DFT results

Compound & Case & Functional & Remark & Result \\
\hline
bare Al(111) & surface Al atom (bonded to 9 Al, and to Cl of the adsorbate; 0.2 Å above the adsorbate-free surface's top heavy atom; one of 2 alike) beside intact adsorbed SiHCl3, coverage 0.91 per nm² & PBEsol ΔSCF on r²SCAN+rVV10 geometries & its lab check passed, but had no case like this; partly dissociated, with a bond stretched by over 18%; at best metastable, as a reacted form is lower & core-level Al 2p3/2 binding energy (from the Fermi level, calibrated to one measured line) 73.06 eV; core-level Al 2p3/2 binding-energy shift (relative to the substrate's own line) 0.41 eV \\
clean AlN(10-10) surface & surface Al atom (bonded to 3 N, and to C of the adsorbate; level with the adsorbate-free surface's top heavy atom) beside reacted AlEt3 (split into C4H10Al (on Al and N) and C2H5 (on Al)), at a coverage of 1.08/nm² & r²SCAN ΔSCF on r²SCAN+rVV10 geometries & its lab check passed, but had no case like this; its calibration, in a metal, may not carry over; other products may be lower & core-level Al 2p3/2 binding energy (from the vacuum level of the adsorbate-free surface, calibrated to one measured line) 78.42 eV \\